- monoclinic AlNbO4 in C2/m, #12, evaluated at temperature T = 600 K: r2SCAN meta-GGA median free path (heat carriers) 29 nm, median speed (heat carriers) 4.0 km/s, median lifetime (heat carriers) 5.9 ps